compound  case  method  Pb-S distance [Å]
gaseous PbS⁻  doublet, anion of: lead monosulfide  ωB97X-D3(BJ)  2.354
gaseous PbS  name: lead monosulfide  ωB97X-D3(BJ)  2.255